Calculated properties

[HSE06 with spin-orbit coupling] orthorhombic HTeO2F (P212121, orthorhombic): HSE06 lowest direct band gap minus fundamental band gap, both including spin–orbit coupling = 0.05 eV, ΔE_valley (VBM, HSE06) = 20 meV
[HSE06 with spin-orbit coupling] orthorhombic K2PdPt2Se4 (Fmmm, orthorhombic): HSE06 lowest direct band gap minus fundamental band gap, both including spin–orbit coupling = 0.00 eV